Simulation summary

CHCCHCH(C)O* dissociation into CHCCH* and CCHO* on Mo(111)
functional: optB88-vdW//rev-vdW-DF2
remark: the same calculation in rev-vdW-DF2 missed its lab check
energy barrier for the surface reaction from the adsorbed initial state: 0.67 eV

the reaction CH3CC* → CH3C* + C* on Ru(10-11)
functional: r²SCAN+rVV10//rev-vdW-DF2
remark: the same calculation in rev-vdW-DF2 missed its lab check
energy barrier for the surface reaction from the adsorbed initial state: 0.55 eV